[r²SCAN] hexagonal Al3NiIr2Ti3 in P-62m, neutral Ti-site vacancy (V_{Ti}), 27-atom cell, from the pure elements: formation energy = 3.5 eV
[SevenNet-0 (machine-learned potential)] cubic SnFeRuZr in F-43m, neutral Sn-site vacancy (V_{Sn}), 32-atom cell, from the pure elements: formation energy = 2.6 eV
[HSE06] ScGa3Al2N6 in P-4m2, neutral Ga-on-Sc antisite, 48-atom cell, from the pure elements: formation energy = 2.1 eV
[PET-MAD-S 1.6 (machine-learned potential)] Hf2Pt3Pd3 in P63/mmc, neutral Pt-on-Pd antisite, 32-atom cell, from the pure elements: formation energy = -0.3 eV
[LDA] monoclinic Ni6CoMn in C2/m, neutral H at an interstitial site (H_{i}), 32-atom cell, from the pure elements (remark: doubtful: it includes the strain energy of another functional's geometry): formation energy = -0.6 eV
[optB88-vdW] rhombohedral InCuPd2Sc4 in R-3m, neutral In-on-Pd antisite (In_{Pd}), 32-atom cell, from the pure elements (remark: doubtful: it includes the strain energy of another functional's geometry): formation energy = 1.2 eV
[HSE06] tetragonal AlIn2Zr in I4/mmm, neutral native Al interstitial (Al_{i}), 36-atom cell, from the pure elements (remark: doubtful: it includes the strain energy of another functional's geometry): formation energy = 1.9 eV
[BEEF-vdW] tetragonal ZnCu3Ca2Ge4 in P-4m2, neutral Cu-site vacancy (V_{Cu}) (4-fold site), 30-atom cell, from the pure elements (remark: doubtful: it includes the strain energy of another functional's geometry): formation energy = 0.9 eV